Computed values

PBE+D3(BJ) run on TaS2, sheet, two layers, turned 180°, S over S finished: lattice parameter along the a axis = 3.307 Å, avg. NN distance r_NN = 2.469 Å, vertical height h between the lowest and highest atoms = 9.627 Å, centre-to-centre interlayer spacing = 6.489 Å
GGA-PBE run on AlGaP2 (P-4m2) finished: lattice parameter along the a axis = 3.895 Å, c = 5.500 Å, density = 3.157 g cm⁻³, avg. NN distance r_NN = 2.382 Å, average distance from Al to its 4 nearest neighbors = 2.380 Å
GGA-PBE run on AlIn3P4 (Amm2) finished: lattice parameter along the a axis = 4.130 Å, unit cell dimension b = 8.263 Å, c = 11.69 Å, density = 4.125 g cm⁻³, avg. NN distance r_NN = 2.480 Å, average distance from P to its 4 nearest neighbors = 2.531 Å
PBE+D3(BJ) run on WS2 (tungsten disulfide), two-dimensional (2D) nanosheet, bilayer, 0° twist, S atop W finished: lattice parameter along the a axis = 3.158 Å, avg. NN distance r_NN = 2.409 Å, vertical height h between the lowest and highest atoms = 9.215 Å, centre-to-centre interlayer spacing = 6.065 Å
PBE+D3(BJ) run on ZrCl (zirconium monochloride), two-dimensional (2D) nanosheet, parallel-stacked bilayer, Cl on top of Cl finished: lattice parameter along the a axis = 3.395 Å, avg. NN distance r_NN = 2.623 Å, vertical height h between the lowest and highest atoms = 15.18 Å, centre-to-centre interlayer spacing = 9.313 Å
PBE+D3(BJ) run on HfTe2 (hafnium ditelluride), two-dimensional (2D) nanosheet, two monolayers stacked with a 180° twist, tellurium above hafnium finished: lattice parameter along the a axis = 3.888 Å, avg. NN distance r_NN = 2.875 Å, vertical height h between the lowest and highest atoms = 10.36 Å, centre-to-centre interlayer spacing = 6.758 Å
PBE+D3(BJ) run on WSTe, two-dimensional (2D) nanosheet, bilayer, 0° twist, S atop W finished: lattice parameter along the a axis = 3.327 Å, avg. NN distance r_NN = 2.525 Å, vertical height h between the lowest and highest atoms = 9.840 Å, centre-to-centre interlayer spacing = 6.432 Å
GGA-PBE run on anatase titanium dioxide finished: lattice parameter along the a axis = 3.803 Å, c = 9.712 Å, density = 3.777 g cm⁻³, avg. NN distance r_NN = 1.948 Å, average distance from Ti to its 6 nearest neighbors = 1.967 Å [measured: a = 3.784, c = 9.514 Å (anatase), density 3.9 g/cm³ (anatase)]